First-principles data

| Formula | Space group | Case | Functional | Result |
|---|---|---|---|---|
| NiAs-type BaO (112̄4) | - | - | r2SCAN+rVV10 | surface energy 0.8 J/m2 |
| NiCa₂Si₃ | Fddd | pair: Ni Si | PET-OMATPES, in a cluster expansion on structures that the potential relaxed and DFT didn't | ordering energy by a learned potential's cluster expansion 100 meV per atom |